DFT results

Task: estimate the derived from HSE06, and from the study of self-trapping (r2SCAN, with the carrier's self-interaction removed), with any spin-orbit correction result for the barium dysprosium oxide Ba3Dy2O6 (I4/mmm, #139) (remark: 4f levels left out).
Answer: calculated band gap, with any spin-orbit shift, less the depth of the self-trapped hole's level 2.69 eV

Q: What does r2SCAN+rVV10 give for CaAs2O6 (P-31m, #162)?
A: The shear modulus is 75 GPa and the Young's modulus is 190 GPa.

Q: What does r2SCAN+rVV10 give for AlSiSe3 (P-31m, #162)?
A: The binding energy of a hydrogen-like donor is 26.8 meV, the orbital radius of a hydrogen-like donor is 26.8 Å and the static permittivity that screens a point charge is 10.2.

Q: What does r2SCAN meta-GGA give for the Sc-Co-Sn compound Sc2CoSn6 (Cmmm, #65)?
A: The volume is 22.3 Å³ per atom.

Task: estimate the r2SCAN meta-GGA result for interstitial B in Ca2ScO3 (Immm).
Answer: volume that one added B atom takes up 23.7 Å³ and change of the cell's net moment with one B atom added 0.00 μB

Q: What does r2SCAN+rVV10 give for the calcium zinc oxide Ca3ZnO4 (P4/mmm, #123)?
A: The energy of formation is -2.81 eV per atom.

Task: estimate the r2SCAN+rVV10 result for the (103) surface of ZnInGaSe4 (I-4).
Answer: surface energy 0.66 J/m²

Q: What does r2SCAN meta-GGA give for Ba3ZnON2 (P4/mmm)?
A: The shear modulus is 30 GPa and the Young's modulus is 77 GPa.

Q: What does HSE06 hybrid DFT give for CdAlAsSe (R3m, #160)?
A: The calculated band gap is 1.95 eV.

Task: estimate the r2SCAN meta-GGA result for a (001) slab of manganese palladium silicide MnPd5Si (P4/mmm, #123).
Answer: adsorption energy of O by r2SCAN 0.17 eV, adsorption energy of CO by r2SCAN -1.21 eV and adsorption energy of O less that of CO by r2SCAN 1.382 eV

Q: What does r2SCAN meta-GGA give for Y3Se4 (I4/mmm)?
A: The net moment is 0.00 μB per atom.

Q: What does r2SCAN meta-GGA give for Sc2InS (P63/mmc)?
A: The energy of formation is -1.33 eV per atom.

Task: estimate the DFT (PBEsol) result for Ti8C3N2 (C2/m, #12).
Answer: density 4.85 g/cm³, energy above competing phases 15 meV/atom and states at Fermi level 0.44 per eV per atom

Task: estimate the RPA, on RPBE's structures result for a (110) slab of indium gallium nitride InGa2N3 (Cmc21, #36) (sites: 1).
Answer: adsorption energy of CO in the RPA -0.31 eV

Task: estimate the r2SCAN meta-GGA result for the Mn-Ru-Al compound MnRu5Al4 (P4/mmm, #123).
Answer: energy of formation -0.60 eV per atom

Q: What does HSE06 hybrid DFT give for InB3O6 (P63mc)?
A: The calculated band gap is 6.18 eV.